Simulation summary

Task: estimate the PBE+D3(BJ) result for a neutral Li interstitial in Al2TeSe (R3m) (28-atom cell, from the pure elements).
Answer: ΔE_f -0.29 eV

Task: estimate the vdW-DF-cx result for tetragonal LiOH (No. 129).
Answer: computed largest energy gap near the Fermi level 4.202 eV and computed HOMO-LUMO energy gap ΔE_HL 4.202 eV

Task: estimate the DFT-LDA result for a neutral Ta vacancy in Ba2AlTaO6 (P4/mmm) (40-atom cell).
Answer: net magnetic moment of the simulation cell (spin only) 5 μB and largest atomic spin magnetic moment 0.466 μB

Task: estimate the r2SCAN+D3(BJ) result for Al_Mo in hexagonal TiMoSe₄ (No. 187) (substitution level 1/4).
Answer: lattice constant a 3.430 angstrom, unit cell dimension c 12.76 angstrom, ⟨d⟩ from the doped site to its 6 NNs 2.567 angstrom and volume change per atom 1.976 %